Simulation summary

## low-density a-InGaZnO4 model with ρ = 5.24 g·cm⁻³, Zn atom (bonded to 3 O; to 4 O without the defect; 2.99 Å from the defect) at interstitial H (charge -1; as a hydroxyl; nearest metals Ga at 2.4 Å, Zn at 2.5 Å, Ga at 2.6 Å, Zn at 2.6 Å and Zn at 3.0 Å)
HSE06 on r2SCAN geometries results
remark: such values missed their lab check; a learned potential made the glass; metals trap two of the electrons, and in HSE06 such forms are almost never as stable as charge +1; includes a lasting rearrangement of the glass
C_Q(⁶⁷Zn): -13.6 MHz

## amorphous oxide with a metal composition of In:Ga:Zn = 5:1:6, Zn atom (bonded to 4 O at 1.93 to 2.02 Å), undefected host, quenched structure no. 2
DFT-r2SCAN results
remark: such values missed their lab check; a learned potential made the glass
C_Q(⁶⁷Zn): 18.5 MHz
EFG asymmetry parameter η: 0.32

## amorphous ternary oxide containing gallium and zinc in a mole ratio of 1 to 1, Zn atom (bonded to 4 O; 3.23 Å from the defect) at an O vacancy holding one H (charge -1; as H on metal; the missing O was bonded to 2 Ga and 1 Zn; nearest metals Ga at 1.9 Å, Zn at 1.9 Å, Ga at 2.4 Å, Zn at 3.2 Å and Ga at 3.3 Å)
LAK on r2SCAN geometries results
remark: such values missed their lab check; a learned potential made the glass; metals trap two of the electrons, and in HSE06 such forms are almost never as stable as charge +1
C_Q(⁶⁷Zn): 27.9 MHz

## amorphous ternary oxide containing indium and zinc in a mole ratio of 1 to 1, Zn atom (bonded to 4 O; 3.86 Å from the defect) at an O vacancy (charge 0; the missing O was bonded to 2 In and 1 Zn; nearest metals Zn at 1.7 Å, In at 1.7 Å, In at 2.1 Å, In at 3.2 Å and In at 3.4 Å)
LAK on r2SCAN geometries results
remark: such values missed their lab check; a learned potential made the glass
C_Q(⁶⁷Zn): 32.1 MHz

## amorphous oxide with a metal composition of In:Ga:Zn = 1:3:6, Zn atom (bonded to 3 O and 1 H; to 4 O without the defect; 2.15 Å from the defect) at an O vacancy holding two H (charge +2; as one H on metal and a hydroxyl; the missing O was bonded to 1 In, 1 Ga and 2 Zn; nearest metals Ga at 1.9 Å, Zn at 2.0 Å, Zn at 2.2 Å, In at 3.1 Å and Ga at 3.5 Å)
LAK on r2SCAN geometries results
remark: such values missed their lab check; a learned potential made the glass
C_Q(⁶⁷Zn): 45.9 MHz

## amorphous ternary oxide containing indium and zinc in a mole ratio of 1 to 5, Zn atom (bonded to 5 O; 2.51 Å from the defect) at interstitial H (charge +1; as a hydroxyl; nearest metals Zn at 2.4 Å, Zn at 2.5 Å, Zn at 2.6 Å, Zn at 2.6 Å and Zn at 2.7 Å)
DFT-r2SCAN results
remark: such values missed their lab check; a learned potential made the glass; includes a lasting rearrangement of the glass
C_Q(⁶⁷Zn): 18.2 MHz
EFG asymmetry parameter η: 0.33

## amorphous In-Zn oxide (In:Zn = 1:3), Zn atom (bonded to 4 O; 2.77 Å from the defect) at an O vacancy holding two H (charge 0; as two H on metals; the missing O was bonded to 2 In and 2 Zn; nearest metals Zn at 1.9 Å, Zn at 2.3 Å, In at 2.4 Å, In at 2.6 Å and Zn at 2.7 Å)
LAK on r2SCAN geometries results
remark: such values missed their lab check; a learned potential made the glass; includes a lasting rearrangement of the glass
C_Q(⁶⁷Zn): 20.9 MHz

## amorphous In-Ga-Zn oxide (In:Ga:Zn = 1:1:2), Zn atom (bonded to 5 O; to 4 O without the defect; 2.51 Å from the defect) at interstitial H (charge +1; as a hydroxyl; nearest metals In at 2.5 Å, Zn at 2.5 Å, Zn at 2.5 Å, Ga at 2.9 Å and In at 3.2 Å)
LAK on r2SCAN geometries results
remark: such values missed their lab check; a learned potential made the glass
C_Q(⁶⁷Zn): -19.7 MHz